crystal; case; theory; remark; result
methylated amorphous SiO₂ as a model for SiOCH, with 2.8 Si–CH₃ nm⁻² and 1.4 OH nm⁻²; reaction O-H* + SiHCl3 → O-SiCl3* + H2, in-plane cell area 1.45 nm²; r2SCAN+rVV10; "one patch of a glass that a learned potential made; the slab may have a lower form"; "q_B(reacting O, TS) from Bader charge analysis -1.56 e; q_B(reacting Si, TS) from Bader charge analysis 3.05 e"
hydroxylated anatase TiO₂(001) carrying 4.7 singly coordinated OH per nm²; etch step *Ti + *OH + HF(g) + HF(g) → *Ti-F + HF(g) + H2O(g) (HF turning OH into H2O, with a second HF as the proton's relay), 1.28 nm² slab cell; r2SCAN+rVV10; -; Bader charge of the reacting O atom in the activated complex -1.22 e
Al₂O₃ (amorphous, F coverage 7.2 nm⁻²); etch step *AlF2 + *O + HF(g) + HF(g) → *AlF2-F + *O-H + HF(g) (HF splitting its H-F bond over AlF2 and O, with a second HF as the proton's relay), initial bonded neighbors of the site's Al atom: F 1.65 Å, F 1.72 Å, O 1.79 Å, O 1.82 Å, 1.11 nm² slab cell; r2SCAN+rVV10; "one patch of a glass that a learned potential made; one site of one small amorphous model; the surface is metastable, as it has a lower form; charges from the smooth valence density"; "Bader charge Q_B (reacting O, TS) -1.63 e; Bader charge Q_B (reacting Al, TS) 2.52 e"
a-HfO₂ slab with 6.7 surface OH per nm²; "reaction [C5H9O2]* + Hf(NMe2)4 → NMe2* + [C5H9O2]Hf(NMe2)3* (Hf(NMe2)4 = tetrakis(dimethylamido)hafnium) at a full inhibitor layer of pivalic acid (bound by tBuCOOH + OH* → C5H9O2* + H2O; 3.3 per nm²), in-plane cell area 1.19 nm²"; r2SCAN+rVV10; "an unconfirmed saddle; one patch of a glass that a learned potential made"; "q_B(reacting O, TS) from Bader charge analysis -1.31 e; q_B(reacting N, TS) from Bader charge analysis -1.24 e"